Calculated properties

Compound & Space group & System & Theory & Average outward breathing displacement of the defect's nearest neighbours [Å] & Maximum host-atom displacement Δr$_{max}$ [Å] \\
\hline
TiSi$_{5}$C$_{6}$ & #156 & neutral silicon-on-carbon antisite defect (Si$_{C}$) (site 4 of 6), supercell size: 48 atoms & PBEsol & 0.239 & 0.290 \\
Ge3SiO8 & P2/m & neutral Si-on-Ge antisite (site 2 of 2), 48-atom cell & r²SCAN & -0.073 & 0.083 \\
ZnSnAs$_{2}$ & #160 & neutral arsenic-on-zinc antisite defect (As$_{Zn}$), supercell size: 28 atoms & r²SCAN & 0.108 & 0.239 \\
Y$_{2}$ScAlN$_{4}$ & #10 & neutral aluminum-on-yttrium antisite defect (Al$_{Y}$) (site 1 of 2), supercell size: 32 atoms & PBE & -0.144 & 0.204 \\
BiF$_{5}$ & #87 & neutral bismuth monovacancy (V$_{Bi}$), supercell size: 24 atoms & PBE+D3(BJ) & -0.395 & 2.225 \\
InAl2Sb3 & P1 & neutral In vacancy (site 2 of 2), 24-atom cell & r²SCAN & -0.221 & 0.311 \\
Na$_{4}$LiF$_{5}$ & #166 & neutral lithium-on-sodium antisite defect (Li$_{Na}$) (site 2 of 2), supercell size: 30 atoms & PBEsol & -0.157 & 0.206 \\
GeSiO$_{4}$ & #20 & neutral silicon-on-germanium antisite defect (Si$_{Ge}$), supercell size: 24 atoms & r²SCAN & -0.122 & 0.138 \\
Ge3As4 & P-43m & neutral As vacancy, 28-atom cell & PBE & -0.293 & 0.299 \\
Li$_{2}$GaAlTe$_{4}$ & #82 & neutral aluminum-on-gallium antisite defect (Al$_{Ga}$), supercell size: 32 atoms & PBE & -0.015 & 0.018 \\
HfTi$_{3}$O$_{8}$ & #12 & neutral oxygen monovacancy (V$_{O}$) (site 3 of 3), supercell size: 36 atoms & PBEsol & 0.278 & 0.339 \\
β-Si$_{3}$N$_{4}$ & #176 & neutral silicon monovacancy (V$_{Si}$), supercell size: 28 atoms & PBEsol & 0.108 & 0.161 \\